According to PBEsol, LiLaHfTiO$_6$ (F$\bar{4}$3m, No. 216) has a calculated band gap of 2.28 eV.

At the PBE level, Hf$_3$AlN (Cmcm, No. 63) shows a calculated band gap of 0.00 eV.

According to HSE06, In$_2$GaAl$_3$N$_6$ (P31c, No. 159) has a calculated band gap of 2.61 eV.

At the HSE03 level, Pb$_3$Hf$_2$SnO$_9$ (P4mm, No. 99) shows a calculated band gap of 3.35 eV.